Simulation summary

crystal & case & functional & remark & log10 of the uptake rate ratio of Ru(10-10) to Si3N4 at 250 °C & log10 of the uptake rate ratio of Ru(10-10) to Si3N4 at 400 °C & log10 of the uptake rate ratio of Ru(10-10) to Si3N4 at 550 °C \\
\hline
bare Ru(10-10) versus amorphous Si3N4 with 4.3 NH2 and 4.3 NH per nm² & initial uptake of MoF6 with no inhibitor, precursor at 10 Pa & transition-state theory on rev-vdW-DF2//r2SCAN+rVV10 (no better than guessing on published processes) & this method missed its lab check on sticking probabilities; first steps on ideal surfaces, not a film's selectivity; one patch of a glass that a learned potential made; the slab has a lower form; this approach missed its lab check on selectivity; uptake on Ru(10-10) may be too high & 2.2 & 2.9 & 3.3 \\